Simulation summary

Q: What does r2SCAN+rVV10 give for a ScN(100)/hexagonal GaN(10-10) junction (remark: this method missed its lab check)?
A: The valence band offset ΔEv (positive if lower in the substrate) is 1.12 eV and the conduction band offset ΔEc (positive if lower in the substrate) is -0.90 eV.

Q: What does r²SCAN give for HfSiO4 with a Mo3Ni metal gate (remark: a learned potential made the glass)?
A: The work function of the separated electrode is 4.151 eV and the unrelaxed interfacial separation energy per unit area is 1.368 J/m2.

Task: estimate the r2SCAN with HSE06 band edges result for ZrO2 with a Be3Hf metal gate (remark: a learned potential made the glass; doubtful).
Answer: hole Schottky barrier 4.237 eV

Q: What does r2SCAN+rVV10 give for InSe(0001) [P63/mmc] covered by Rh(111) (remark: this method failed a lab check: work of separation)?
A: The work of separation per unit area is 1.15 J/m2.

Task: estimate the r²SCAN result for WB2 on top of AlN(000-1).
Answer: interfacial energy per unit area (γ_int) 1.80 J/m2

Q: What does r2SCAN with HSE06 band edges give for NbN on top of 6H-SiC(000-1) (remark: this method failed its lab check)?
A: The electron Schottky barrier is 1.01 eV and the hole Schottky barrier is 1.90 eV.

Task: estimate the r2SCAN+rVV10 result for CuBr(110) covered by Sr2Ta2O7(010).
Answer: work of separation per unit area 0.55 J/m2, shortest nearest-neighbor distance across the interface 1.95 Å and interface dipole -0.91 eV

Task: estimate the r2SCAN+rVV10 result for WSe2(0001) covered by Co2FeAl(111).
Answer: shortest nearest-neighbor distance across the interface 2.40 Å and interface dipole -0.16 eV

Q: What does r2SCAN+rVV10 with HSE06 band edges give for the Fe(110)/LaAlO3(11−20) interface?
A: The electron Schottky barrier is 1.33 eV.

Q: What does r2SCAN+rVV10 give for Bi2Te3(0001) covered by ZnGeO3(0001)?
A: The work of separation per unit area is 0.40 J/m2, the shortest nearest-neighbor distance across the interface is 2.93 Å and the interface dipole is 0.57 eV.

Task: estimate the r2SCAN+rVV10 result for WSi2N4 on HfSe2.
Answer: Eb 16.76 meV/Å², d_int 3.383 Å and interface dipole -0.118 eV

Task: estimate the r2SCAN+rVV10 result for Pm-3m SrHg(110) on Pm-3m Ca3PN(110).
Answer: shortest nearest-neighbor distance across the interface 2.54 Å and interface dipole 1.88 eV

Task: estimate the r2SCAN+rVV10 result for PtAl(100) covered by HfB12(100).
Answer: work of separation per unit area 2.56 J/m2, shortest nearest-neighbor distance across the interface 2.14 Å and work function of the film minus that of the substrate -0.38 eV

Task: estimate the a dielectric-dependent hybrid + SOC result for β-AlGaO3/β-Al1.25In0.25Ga0.5O3, coherently strained to (010)-oriented β-AlGaO3 (remark: this method failed a lab check: barrier for holes).
Answer: valence band offset ΔEv (positive if lower in the second layer) 0.114 eV

Task: estimate the r²SCAN result for substitutional C on the Ge site at the GeO2/Ge(001) interface (areal density 0.78 × 10¹⁴ cm⁻²) (remark: an idealized interface; this method failed its lab check).
Answer: E_seg (from bulk Ge) -0.89 eV and dopant-induced potential step at the GeO2/Ge interface (positive when GeO2 bands rise relative to Ge) -0.01 eV

Q: What does r2SCAN with hybrid band edges give for an Y0.8Mg0.2O1.4 gate dielectric on 4H-SiC (remark: a learned potential made the glass)?
A: The valence-edge offset (hole barrier) is 2.487 eV.

Task: estimate the r2SCAN+rVV10 result for ZnAl2O4(110) covered by WSi2(001).
Answer: shortest nearest-neighbor distance across the interface 1.66 Å and interface dipole 0.00 eV

Q: What does r2SCAN+rVV10 with HSE06 band edges give for P3121 Se(10-10) on R-3c InBO3(10-11)?
A: The valence band offset ΔEv (positive if lower in the substrate) is 2.00 eV and the conduction band offset ΔEc (positive if lower in the substrate) is -1.19 eV.

Task: estimate the r2SCAN+rVV10 result for the W(110)/1L-MoSi2N4 junction.
Answer: unrelaxed separation energy per unit area 0.430 J/m2, interlayer spacing at the contact 3.419 Å, contact work function 4.900 eV and vacuum level with the sheet relative to that without it -0.946 eV

Q: What does r²SCAN give for Zr5Si3 on top of Si(100), with Be segregation?
A: The interfacial energy per unit area (γ_int) is 0.87 J/m2.

Q: What does r2SCAN with HSE06 band edges give for TiIr3 on top of InP(100) (remark: this method failed its lab check)?
A: The electron Schottky barrier is 0.44 eV and the hole Schottky barrier is 0.90 eV.

Task: estimate the r²SCAN result for Ta2C on top of diamond(100).
Answer: interfacial energy per unit area (γ_int) 4.56 J/m2

Task: estimate the r²SCAN result for HfRh on top of c-BN(001).
Answer: interfacial energy per unit area (γ_int) 2.73 J/m2

Task: estimate the r2SCAN+rVV10 with HSE06 band edges result for a FeNi(100)/ScNiBi(110) Schottky contact (remark: this method failed a lab check: a barrier's change between two metals on one substrate).
Answer: electron Schottky barrier 0.22 eV and hole Schottky barrier -0.02 eV